Calculated properties

gaseous SnH2(CF3), name: dihydrido(trifluoromethyl)tin by binary-encounter-Bethe (BEB) theory on Hartree-Fock orbitals with an ωB97M-V threshold (remark: this method missed its lab check) -> peak electron-impact total ionization cross section (TICS) 8.36 Å²
gaseous SiH2BrI, name: bromoiodosilane by binary-encounter-Bethe (BEB) theory on G0W0 levels//ωB97X-D3(BJ) (remark: this method missed its lab check) -> peak electron-impact total ionization cross section (TICS) 13.7 Å²
gaseous thiophene by binary-encounter-Bethe (BEB) theory on G0W0 levels//ωB97X-D3(BJ) (remark: this method missed its lab check) -> peak electron-impact total ionization cross section (TICS) 13.1 Å²
gaseous InMe2(acac), name: (acetylacetonato)dimethylindium by binary-encounter-Bethe (BEB) theory on G0W0 levels//ωB97X-D3(BJ) (remark: this method missed its lab check) -> peak electron-impact total ionization cross section (TICS) 26.8 Å²
gaseous GeBr, name: bromogermylidyne radical by binary-encounter-Bethe (BEB) theory on Hartree-Fock orbitals with an ωB97M-V threshold (remark: this method missed its lab check) -> peak electron-impact total ionization cross section (TICS) 8.32 Å²
gaseous S(OiPr)2, name: diisopropoxosulfur by binary-encounter-Bethe (BEB) theory on G0W0 levels//ωB97X-D3(BJ) (remark: this method missed its lab check) -> peak electron-impact total ionization cross section (TICS) 24.4 Å²
gaseous Fe(CO)2(NO)2, name: dicarbonyldinitrosyliron by binary-encounter-Bethe (BEB) theory on G0W0 levels//ωB97X-D3(BJ) (remark: not checked against measurements; spin-contaminated) -> peak electron-impact total ionization cross section (TICS) 16.1 Å², peak position of the electron-impact ionization cross section 99 eV
gaseous Y(SH)3, name: tris(sulfanyl)yttrium by binary-encounter-Bethe (BEB) theory on G0W0 levels//ωB97X-D3(BJ) (remark: not checked against measurements) -> peak electron-impact total ionization cross section (TICS) 17.9 Å², peak position of the electron-impact ionization cross section 60 eV
gaseous InMe(NHMe), name: methyl(methylamido)indium by binary-encounter-Bethe (BEB) theory on G0W0 levels//ωB97X-D3(BJ) (remark: this method missed its lab check) -> peak electron-impact total ionization cross section (TICS) 14.2 Å²
gaseous Cr(CO)4(NH3), name: amminetetracarbonylchromium by binary-encounter-Bethe (BEB) theory on Hartree-Fock orbitals with an ωB97M-V threshold (remark: not checked against measurements; its ionization threshold is unsure) -> peak electron-impact total ionization cross section (TICS) 17.3 Å², peak position of the electron-impact ionization cross section 95 eV
gaseous Ni(CO)4, name: tetracarbonylnickel by binary-encounter-Bethe (BEB) theory on G0W0 levels//ωB97X-D3(BJ) (remark: not checked against measurements) -> peak electron-impact total ionization cross section (TICS) 15.5 Å², peak position of the electron-impact ionization cross section 104 eV
gaseous ZrCl3(OMe), name: trichloro(methoxo)zirconium by binary-encounter-Bethe (BEB) theory on G0W0 levels//ωB97X-D3(BJ) (remark: not checked against measurements) -> peak electron-impact total ionization cross section (TICS) 18.9 Å², peak position of the electron-impact ionization cross section 74 eV